DFT results

* PtAg₃ (space group Pm3̄m), under 4 GPa: DFT-LDA (remark: doubtful) DOS within ~0.2 eV of E_F 0.305 states/eV per atom